Simulation summary

MgCdSn2P2As2 (space group P1) (+1.5% uniaxial deformation along [100]) was studied in HSE06, where its lattice parameter a equals 6.109 angstrom, its lattice parameter b equals 5.990 angstrom, its lattice constant c equals 7.212 angstrom, its crystal density equals 4.560 g cm⁻³, its mean NN distance equals 2.557 angstrom and its shortest Cd–X distance (X in the first shell) equals 2.584 angstrom.
Cu2MnSnSSe3 (space group Cm) was studied in r2SCAN, where its average volume per atom equals 22.8 Å^3/atom.